Sc3Se3S (Cm) was studied in r²SCAN, with independent particles, where its film's extinction coefficient k at 365 nm equals 1.34 and its film's refractive index n at 365 nm equals 2.81.
The (100) surface of CaNbO3 (Pnma) was studied in PBEsol, where its surface energy equals 1.38 J/m2.
CuGeAsS (Pmn21) (temperature: 300) was studied in Boltzmann equation in r²SCAN, where its mean lattice thermal conductivity in r2SCAN at 300 K equals 10.15 W/(m K), its lattice thermal conductivity in its worst direction at 300 K by the Boltzmann equation in r2SCAN equals 9.31 W/(m K), its ratio of the best direction's lattice thermal conductivity to the worst's at 300 K by the Boltzmann equation in r2SCAN equals 1.26, its mean width of the phonons, as a share of their frequency, at 300 K by the Boltzmann equation in r2SCAN equals 1.68 % and its share of the lattice thermal conductivity that is tunnelling between modes at 300 K by the Boltzmann equation in r2SCAN equals 0.96 %.
Within r²SCAN+rVV10, K2SO3 (P-3m1) is found to have a shear modulus of 12 GPa and a Young's modulus of 33 GPa.
Within r2SCAN, Ba3Zr2O7 (I4/mmm) is found to have a density of 6.07 g/cm³, an energy above competing phases of -1 meV/atom and a cohesive energy of 6.57 eV/atom.
YZr4N4 (C2/m) was studied in r2SCAN, where its formation energy equals -1.74 eV/atom.
rock-salt ThN (Fm-3m) was studied in the Boltzmann equation for a metal (on r²SCAN's electron-phonon coupling, with PBEsol's spin-orbit correction), where its mean free path of electrons at 300 K in r2SCAN, with any correction for spin-orbit coupling equals 4.4 nm, its phonon-limited resistivity at 300 K in r2SCAN, with any correction for spin-orbit coupling equals 21.92 μΩ cm, its resistivity at 300 K of a square wire 8 nm wide in r2SCAN, with any correction for spin-orbit coupling equals 31.1 μΩ cm, its Drude lifetime of the electrons at 300 K equals 4.95 fs, its ratio of the highest to the lowest resistivity by direction in r2SCAN, with any correction for spin-orbit coupling equals 1.00 and its phonon-limited resistivity at 300 K along the best direction in r2SCAN, with any correction for spin-orbit coupling equals 21.92 μΩ cm.
Ti4ON3 (Pm-3m) was studied in r2SCAN, where its spread of the superconducting gap over the Fermi surface in r2SCAN, with any correction for spin-orbit coupling equals 46 %, its London penetration depth without defects in r2SCAN, with any correction for spin-orbit coupling equals 38 nm, its coherence length without defects in r2SCAN, with any correction for spin-orbit coupling equals 16 nm, its product of λ and the phonons' mean square energy in r2SCAN, with any correction for spin-orbit coupling equals 1257 meV² and its logarithmic mean energy of the phonons that couple in r2SCAN, with any correction for spin-orbit coupling equals 24.9 meV.